Simulation summary

GGA-PBEsol run on Mn₄N (Pm3̄m, #221) (remark: doubtful) finished: magnetic moment = 0.31 μB per atom; vs expt.: saturation moment per atom = 0.228 μB (ε, 77 K, magnetic measurement)
r²SCAN run on MnFe₃N (P4/mmm, #123) finished: magnetic moment = 2.23 μB per atom
GGA-PBE run on NbMoCo₆ (P6̄m2, #187), uniaxial [112̄0] strain of -3.6%, laterally clamped (remark: doubtful) finished: magnetic moment = 0.20 μB per atom
HSEsol run on NiAsS₃, 2D sheet, at the lattice parameters of NiPS₃ finished: magnetic moment = 0.40 μB per atom
GGA-PBEsol run on ZrNbCrN₃ (Imm2, #44) finished: magnetic moment = 0.34 μB per atom
GGA-PBEsol run on Co₂Pd (P3̄m1, #164), under uniaxial strain of -1.5% in the [0001] direction finished: magnetic moment = 1.27 μB per atom
GGA-PBE run on TaVS2Se2, sheet finished: magnetic moment = 0.23 μB per atom
PBE+U run on TiVO4 (P-421m) finished: magnetic moment = 0.17 μB per atom
GGA-PBE run on MgFe₂B₂ (I4/mmm, #139) (remark: not the ground state) finished: magnetic moment = 0.46 μB per atom
GGA-PBEsol run on Ti₃VO₈ (C222, #21), uniaxial [100] strain of -3%, laterally clamped finished: magnetic moment = 0.08 μB per atom
revPBE run on FeNiCdZn (Pmm2, #25), ε_biax = +1.2% in the (001) plane finished: magnetic moment = 0.78 μB per atom
HSE06 run on Sr₂ZrRuO₆ (I4/m, #87), ε_biax = +3.6% in the (001) plane finished: magnetic moment = 0.20 μB per atom
AM05 run on MnNiAlSn (F4̄3m, #216), at the lattice parameters of MnNiGaSn finished: magnetic moment = 0.89 μB per atom
r2SCAN+rVV10 run on FeI₂ (P3̄m1, #164), under uniaxial strain of +2% in the [112̄0] direction finished: magnetic moment = 0.00 μB per atom
PBE+U run on SrCa₃V₂O₉ (P3̄m1, #164) finished: magnetic moment = 0.00 μB per atom
r²SCAN run on Rb3MnO3 (P21/c) finished: magnetic moment = 0.00 μB per atom